Calculated properties

Crystal	Space group	Case	Theory	Result
Ca2O2Cl3	C2/m	(010) surface, 10.0 Å film	r2SCAN	D(E) averaged from about 0.2 eV below to about 0.2 eV above EF 0.653 states/eV per atom
orthorhombic Ir2 Pt1	Cmcm, No. 63	(001) slab, film 9.6 angstroms in thickness	vdW-DF	D(E) averaged from about 0.2 eV below to about 0.2 eV above EF 1.409 states/eV per atom
FeZrF6	Fm-3m	neutral Zr vacancy, 32-atom cell	r2SCAN	avg. 1NN radial relaxation around the defect (+ outward, − inward) 0.275 Å; max. displacement of host atoms 0.275 Å
tetragonal Al3 Nb1 Rh2	P4/mmm, No. 123	(110) slab, film 8.3 angstroms in thickness	r2SCAN	surface energy σ 2.04 J/m2